Calculated properties

MgCd$_2$ZnO$_4$ in R3m (sheared by +5.4% between the [0001] and [11$\bar{2}$0] axes) was studied in DFT-r2SCAN (remark: without LO-TO splitting), where its highest-frequency Γ mode without LO–TO splitting equals 612 cm^-1.
Cu$_2$Te$_2$S in C2/m (constrained to the Ag$_2$Te$_2$S lattice) was studied in DFT-r2SCAN (remark: doubtful: a control may not isolate what it is meant to, or may not be quite as described), where its DOS near E$_F$ (about ±0.2 eV) equals 0.553 states/eV per atom.
Within WC, PbHg$_3$Te$_4$ in P$\bar{4}$3m is found to have a longitudinal sound velocity v$_l$ (polycrystalline) of 2.401 km/s, a transverse wave speed c$_T$ in a polycrystalline solid of 0.711 km/s and a Debye temperature derived from elastic moduli of 71.89 K.
Within SOGGA, Si2Al in P4/mmm (on the lattice of Ga2Al) is found to have a DOS near E$_F$ (about ±0.2 eV) of 0.486 states/eV per atom, a direction-averaged Drude plasma frequency of 11.59 eV, a Drude ħω_p (ab-plane component) of 11.53 eV, an intraband plasma frequency ω$_p$ (E ∥ c) of 11.72 eV, a (ρλ)_avg over directions of 5.068 10⁻¹⁶ Ω m² and a ρ$_{0λ}$ within the basal plane of 5.220 10⁻¹⁶ Ω m².